First-principles data

r2SCAN + spin-orbit coupling run on Nb2FePdSn2 (space group I-42d) (remark: The undoped crystal's own electrons and holes change the coefficient by 10 μV/K or more up to 10¹⁹ per cm³ at 600 K and up to 10²⁰ at 900 K, and the second set's often at heavier doping and lower temperature too. Those values, of which some even have their sign reversed, hang on the gap, and on giving electrons and holes the same relaxation time. HSE06 gives these bands a gap of 0.81 eV) finished: undoped conductivity over relaxation time (600 K) = 0.028 ×10¹⁸ per Ω m s, undoped conductivity over relaxation time (900 K) = 0.40 ×10¹⁸ per Ω m s
HSE06 + spin-orbit coupling run on Ag2ZnSiTe4 (space group I-42m) finished: undoped conductivity over relaxation time (600 K) = 0.0015 ×10¹⁸ per Ω m s, undoped conductivity over relaxation time (900 K) = 0.037 ×10¹⁸ per Ω m s
r2SCAN + spin-orbit coupling run on Ag2MgSnSe4 (space group I-4) (remark: The undoped crystal's own electrons and holes change the coefficient by 10 μV/K or more up to 10¹⁹ per cm³ at 900 K, and the second set's often at heavier doping and lower temperature too. Those values hang on the gap, and on giving electrons and holes the same relaxation time. r2SCAN usually makes a gap too narrow. HSE06 gives these bands a gap of 1.27 eV) finished: undoped conductivity over relaxation time (a, 600 K) = 0.0029 ×10¹⁸ per Ω m s, undoped conductivity over relaxation time (a, 900 K) = 0.063 ×10¹⁸ per Ω m s, undoped conductivity over relaxation time (c, 600 K) = 0.0032 ×10¹⁸ per Ω m s, undoped conductivity over relaxation time (c, 900 K) = 0.068 ×10¹⁸ per Ω m s
HSE06 + spin-orbit coupling run on BaPd2P4 (space group I4/mmm) finished: undoped conductivity over relaxation time (300 K) = 140 ×10¹⁸ per Ω m s, undoped conductivity over relaxation time (600 K) = 140 ×10¹⁸ per Ω m s, undoped conductivity over relaxation time (900 K) = 150 ×10¹⁸ per Ω m s